First-principles data

| Compound | Case | Functional | Remark | d_min(Ru_ads-Ru_surf) [angstrom] | d_min(C–Ru), adsorbate C to surface Ru [angstrom] | d_min(O–Ru), adsorbate O to surface Ru [angstrom] | Adsorbate Ru–O bond length [angstrom] | d_max(C-O) within the adsorbate [angstrom] | d_max(Ru-C) within the adsorbate [angstrom] |
|---|---|---|---|---|---|---|---|---|---|
| Ru(CO)5 on H-precovered Ru(0001) (7.5 H/nm²) | 1.59 nm² cell | rev-vdW-DF2 | a ligand is bound by another atom than usual; it may split as it lands | 2.63 | 2.02 | 2.23 | 2.34 | 1.25 | 2.33 |